DFT results

crystal	symmetry	theory	result
Sc2IrAgC	P4/mmm	r2SCAN	2p orbital population per C atom (occupied states) 3.4; C 2p-band center vs. EF (occupied states) -4.63 eV
ZrNiPdAl5	I4mm	r2SCAN	3p orbital population per Al atom (occupied states) 2.2; Al 3p-band center vs. EF (occupied states) -3.93 eV
La3IrAg2	Cmmm	r2SCAN	4d orbital population per Ag atom (occupied states) 9.7; Ag 4d-band center vs. EF (occupied states) -5.13 eV
Sr2NiPd3Ge4	P-4m2	r2SCAN	3d orbital population per Ni atom (occupied states) 8.9; Ni 3d-band center vs. EF (occupied states) -1.75 eV; 4d orbital population per Pd atom (occupied states) 9.3; Pd 4d-band center vs. EF (occupied states) -3.61 eV; 4s orbital population per Ge atom (occupied states) 1.6; Ge 4s-band center vs. EF (occupied states) -8.67 eV
KBiCrCl6	C2/c	r2SCAN+U+rVV10	3p orbital population per K atom (occupied states) 6.0; VBM-referenced center of mass of the occupied K 3p partial DOS -13.32 eV; 6s orbital population per Bi atom (occupied states) 2.0; VBM-referenced center of mass of the occupied Bi 6s partial DOS -10.54 eV; 6p orbital population per Bi atom (occupied states) 1.8; 3d orbital population per Cr atom (occupied states) 4.6
Cs2CdSnO4	I-4	r2SCAN	5p orbital population per Sn atom (occupied states) 1.0; VBM-referenced center of mass of the occupied Sn 5p partial DOS -2.48 eV; 2p orbital population per O atom (occupied states) 5.2; VBM-referenced center of mass of the occupied O 2p partial DOS -1.23 eV
Ba2Zn3AlSn4	P-4m2	r2SCAN	5s orbital population per Sn atom (occupied states) 1.6; Sn 5s-band center vs. EF (occupied states) -7.53 eV; 5p orbital population per Sn atom (occupied states) 3.6; Sn 5p-band center vs. EF (occupied states) -2.76 eV
Ni5GeO4(BO3)2	Pmc2_1	r2SCAN+U	3d orbital population per Ni atom (occupied states) 8.2; VBM-referenced center of mass of the occupied Ni 3d partial DOS -3.68 eV; 4s orbital population per Ge atom (occupied states) 0.7; VBM-referenced center of mass of the occupied Ge 4s partial DOS -10.63 eV; 4p orbital population per Ge atom (occupied states) 1.0; VBM-referenced center of mass of the occupied Ge 4p partial DOS -7.70 eV
Sr2NiRh4Sn3	P-4m2	r2SCAN	3d orbital population per Ni atom (occupied states) 8.8; Ni 3d-band center vs. EF (occupied states) -1.53 eV; 4d orbital population per Rh atom (occupied states) 8.6; Rh 4d-band center vs. EF (occupied states) -2.27 eV; 5s orbital population per Sn atom (occupied states) 1.5; Sn 5s-band center vs. EF (occupied states) -7.85 eV
ordered In0.75Ga0.25	P4/mmm	r2SCAN	5s orbital population per In atom (occupied states) 1.3; In 5s-band center vs. EF (occupied states) -4.55 eV; 5p orbital population per In atom (occupied states) 1.7; In 5p-band center vs. EF (occupied states) -3.79 eV; 4s orbital population per Ga atom (occupied states) 1.4; Ga 4s-band center vs. EF (occupied states) -4.99 eV
ScCo4Al3	P4/mmm	r2SCAN	3d orbital population per Sc atom (occupied states) 2.1; Sc 3d-band center vs. EF (occupied states) -2.46 eV; 3d orbital population per Co atom (occupied states) 8.0; Co 3d-band center vs. EF (occupied states) -1.91 eV; 3p orbital population per Al atom (occupied states) 2.4; Al 3p-band center vs. EF (occupied states) -3.79 eV
Ca2Ir2Ga	C2/c	r2SCAN	5d orbital population per Ir atom (occupied states) 8.4; Ir 5d-band center vs. EF (occupied states) -2.18 eV; 4s orbital population per Ga atom (occupied states) 1.4; Ga 4s-band center vs. EF (occupied states) -6.51 eV; 4p orbital population per Ga atom (occupied states) 2.4; Ga 4p-band center vs. EF (occupied states) -2.89 eV
Tl2SiF6	Fm-3m	r2SCAN	2p orbital population per F atom (occupied states) 5.6; VBM-referenced center of mass of the occupied F 2p partial DOS -2.96 eV
PtAuIn	Pmc2_1	r2SCAN	5d orbital population per Pt atom (occupied states) 9.1; Pt 5d-band center vs. EF (occupied states) -3.58 eV; 5d orbital population per Au atom (occupied states) 9.7; Au 5d-band center vs. EF (occupied states) -4.43 eV; 5s orbital population per In atom (occupied states) 1.3; In 5s-band center vs. EF (occupied states) -6.02 eV
Ba3Zn2(BO3)3F	Pnma	r2SCAN	2p orbital population per O atom (occupied states) 5.2; VBM-referenced center of mass of the occupied O 2p partial DOS -2.74 eV; 2p orbital population per F atom (occupied states) 5.8; VBM-referenced center of mass of the occupied F 2p partial DOS -3.22 eV
C11H12Cl2N2OS2	P-1	r2SCAN+rVV10	2p orbital population per C atom (occupied states) 2.7; VBM-referenced center of mass of the occupied C 2p partial DOS -5.33 eV; 1s orbital population per H atom (occupied states) 0.7; VBM-referenced center of mass of the occupied H 1s partial DOS -5.64 eV; 2p orbital population per O atom (occupied states) 4.6; VBM-referenced center of mass of the occupied O 2p partial DOS -3.15 eV
CsSn2VF8	P-1	r2SCAN+U	3d orbital population per V atom (occupied states) 2.9; VBM-referenced center of mass of the occupied V 3d partial DOS -2.18 eV; 2p orbital population per F atom (occupied states) 5.6; VBM-referenced center of mass of the occupied F 2p partial DOS -4.48 eV
Ag2InF6	P4_2/mnm	r2SCAN	4d orbital population per Ag atom (occupied states) 9.6; Ag 4d-band center vs. EF (occupied states) -1.83 eV; 5s orbital population per In atom (occupied states) 0.4; In 5s-band center vs. EF (occupied states) -6.45 eV; 5p orbital population per In atom (occupied states) 0.5; In 5p-band center vs. EF (occupied states) -4.82 eV
Tc2Br3F3	P2/c	r2SCAN+rVV10	4d orbital population per Tc atom (occupied states) 5.2; VBM-referenced center of mass of the occupied Tc 4d partial DOS -3.23 eV; 4p orbital population per Br atom (occupied states) 5.2; VBM-referenced center of mass of the occupied Br 4p partial DOS -2.01 eV; 2p orbital population per F atom (occupied states) 5.5; VBM-referenced center of mass of the occupied F 2p partial DOS -5.02 eV
IrAuSn2	P-3m1	r2SCAN	5d orbital population per Ir atom (occupied states) 8.2; Ir 5d-band center vs. EF (occupied states) -2.84 eV; 5d orbital population per Au atom (occupied states) 9.6; Au 5d-band center vs. EF (occupied states) -5.22 eV; 5s orbital population per Sn atom (occupied states) 1.5; Sn 5s-band center vs. EF (occupied states) -7.66 eV
Dy2Mn12P7	P-6	r2SCAN	5d orbital population per Dy atom (occupied states) 2.5; Dy 5d-band center vs. EF (occupied states) -3.37 eV; 3d orbital population per Mn atom (occupied states) 5.8; Mn 3d-band center vs. EF (occupied states) -2.77 eV; 3p orbital population per P atom (occupied states) 4.0; P 3p-band center vs. EF (occupied states) -4.79 eV
YPt3B	P4mm	r2SCAN	4d orbital population per Y atom (occupied states) 1.9; Y 4d-band center vs. EF (occupied states) -3.68 eV; 5d orbital population per Pt atom (occupied states) 8.9; Pt 5d-band center vs. EF (occupied states) -3.85 eV; 2p orbital population per B atom (occupied states) 2.6; B 2p-band center vs. EF (occupied states) -4.79 eV
ordered WSe0.5S1.5	Pm	r2SCAN+rVV10	5d orbital population per W atom (occupied states) 4.9; VBM-referenced center of mass of the occupied W 5d partial DOS -3.81 eV; 4p orbital population per Se atom (occupied states) 4.2; VBM-referenced center of mass of the occupied Se 4p partial DOS -3.89 eV; 3p orbital population per S atom (occupied states) 4.3; VBM-referenced center of mass of the occupied S 3p partial DOS -4.25 eV
C14H10O8	C2/c	r2SCAN+rVV10	2p orbital population per C atom (occupied states) 2.4; VBM-referenced center of mass of the occupied C 2p partial DOS -5.56 eV; 1s orbital population per H atom (occupied states) 0.5; VBM-referenced center of mass of the occupied H 1s partial DOS -5.73 eV; 2p orbital population per O atom (occupied states) 4.5; VBM-referenced center of mass of the occupied O 2p partial DOS -4.73 eV
hexagonal Rb2GeF6	P6_3mc	r2SCAN	4p orbital population per Rb atom (occupied states) 6.0; VBM-referenced center of mass of the occupied Rb 4p partial DOS -6.28 eV; 4s orbital population per Ge atom (occupied states) 0.5; VBM-referenced center of mass of the occupied Ge 4s partial DOS -5.96 eV; 4p orbital population per Ge atom (occupied states) 0.7; VBM-referenced center of mass of the occupied Ge 4p partial DOS -3.24 eV
Ba2CrO4	Pnma	r2SCAN+U	5p orbital population per Ba atom (occupied states) 5.9; VBM-referenced center of mass of the occupied Ba 5p partial DOS -12.48 eV; 3d orbital population per Cr atom (occupied states) 4.0; VBM-referenced center of mass of the occupied Cr 3d partial DOS -3.72 eV; 2p orbital population per O atom (occupied states) 5.0; VBM-referenced center of mass of the occupied O 2p partial DOS -3.59 eV
C14H12N2O5	P-1	r2SCAN+rVV10	2p orbital population per C atom (occupied states) 2.6; VBM-referenced center of mass of the occupied C 2p partial DOS -4.90 eV; 1s orbital population per H atom (occupied states) 0.6; VBM-referenced center of mass of the occupied H 1s partial DOS -6.09 eV; 2p orbital population per O atom (occupied states) 4.6; VBM-referenced center of mass of the occupied O 2p partial DOS -3.43 eV
HfV6Sn4	R-3m	r2SCAN	5d orbital population per Hf atom (occupied states) 3.2; Hf 5d-band center vs. EF (occupied states) -2.44 eV; 3d orbital population per V atom (occupied states) 4.0; V 3d-band center vs. EF (occupied states) -1.67 eV; 5s orbital population per Sn atom (occupied states) 1.3; Sn 5s-band center vs. EF (occupied states) -8.35 eV
La4Rh8P9	Cmcm	r2SCAN	3p orbital population per P atom (occupied states) 3.5; P 3p-band center vs. EF (occupied states) -4.47 eV
ZrRu4Zn2Ge	P4/mmm	r2SCAN	4d orbital population per Zr atom (occupied states) 3.0; Zr 4d-band center vs. EF (occupied states) -2.50 eV; 4d orbital population per Ru atom (occupied states) 7.6; Ru 4d-band center vs. EF (occupied states) -2.07 eV; 3d orbital population per Zn atom (occupied states) 9.9; Zn 3d-band center vs. EF (occupied states) -6.95 eV
La2Pd3PtZn4	P-4m2	r2SCAN	5d orbital population per Pt atom (occupied states) 9.2; Pt 5d-band center vs. EF (occupied states) -3.33 eV; 3d orbital population per Zn atom (occupied states) 10; Zn 3d-band center vs. EF (occupied states) -7.37 eV
Ti5Zn	P-62m	r2SCAN	3d orbital population per Ti atom (occupied states) 3.0; Ti 3d-band center vs. EF (occupied states) -1.13 eV; 3d orbital population per Zn atom (occupied states) 9.9; Zn 3d-band center vs. EF (occupied states) -6.91 eV